Calculated properties

crystal; symmetry; method; mean spin splitting at the Fermi level in r2SCAN [meV]
BaRhBi3; I4mm; r²SCAN with spin-orbit coupling; 205
Nb₂IrPt₂Sn₃; Imm2; r²SCAN with spin-orbit coupling; 76